DFT results

Formula  Space group  Functional  Hole eff. mass (directional harmonic avg.) [m0]
ordered ZnSe0.2Te0.8  R3m  DFT (r2SCAN)  0.247